First-principles data

| Crystal | Space group | System | Method | Remark | Result |
|---|---|---|---|---|---|
| SnGeO4 | P2/c | neutral Ge vacancy, 24-atom cell | r2SCAN meta-GGA | - | total spin magnetic moment of the cell 4 μB |
| ordered AlP0.5As0.5 | R3m | substitutional Zn impurity at the Al site (next to 3 As and 1 P), 1-in-16 replacement | r2SCAN meta-GGA | doubtful: the moment doesn't fit the electron count, so bands are partly filled on this k-mesh | total spin magnetic moment of the cell 0.555 μB; largest atomic spin magnetic moment 0.073 μB |
| LiCrO2 | C2/m | neutral O vacancy, 32-atom cell | WC | - | total spin magnetic moment of the cell 0.000 μB; largest atomic spin magnetic moment 2.907 μB |
| CoZnO3 | R-3 | neutral Co vacancy, supercell of 40 atoms | DFT (PBE) | - | total spin magnetic moment of the cell 11 μB; largest atomic spin magnetic moment 0.988 μB |
| vacancy-ordered double perovskite cesium hexachlorotitanate | - | substitutional O impurity at the Cl site, 1-in-24 replacement | DFT (PBEsol) | - | total spin magnetic moment of the cell 1 μB; largest atomic spin magnetic moment 0.221 μB |
| MnCr2O4 (manganese chromite) | I41md | substitutional S impurity at the O site (site 1 of 2), 1-in-16 replacement | DFT (PBEsol) | - | total spin magnetic moment of the cell 0.000 μB; largest atomic spin magnetic moment 4.222 μB |
| GaAl2PAs2 | Pm | neutral interstitial P, supercell of 24 atoms | r2SCAN+D3(BJ) | doubtful: the moment doesn't fit the electron count, so bands are partly filled on this k-mesh | total spin magnetic moment of the cell 0.877 μB; largest atomic spin magnetic moment 0.124 μB |
| LiMgVO4 | Cmcm | substitutional Pt impurity at the Li site, 1-in-4 replacement | DFT (PBE) | - | total spin magnetic moment of the cell 1 μB; largest atomic spin magnetic moment 0.303 μB |
| K3Ta2NbO9 | P4/mmm | neutral O vacancy (site 2 of 4), supercell of 30 atoms | DFT (PBE) | doubtful: the moment doesn't fit the electron count, so bands are partly filled on this k-mesh | total spin magnetic moment of the cell 0.932 μB; largest atomic spin magnetic moment 0.127 μB |
| C | - | B substituting for C in a sheet, 3.12% B | HSE06 hybrid DFT | - | total spin magnetic moment of the cell 1 μB; largest atomic spin magnetic moment 0.065 μB |
| ordered Cd0.5Zn0.5S0.75Se0.25 | P3m1 | substitutional Li impurity at the Cd site (next to 1 S and 3 Se), 1-in-8 replacement | DFT (PBEsol) | doubtful: the moment doesn't fit the electron count, so bands are partly filled on this k-mesh | total spin magnetic moment of the cell 0.555 μB; largest atomic spin magnetic moment 0.056 μB |
| CeIr2Si2 | Cmme | substitutional Ge impurity at the Si site (5-fold site), 1-in-12 replacement | r2SCAN meta-GGA | doubtful | total spin magnetic moment of the cell 3.578 μB |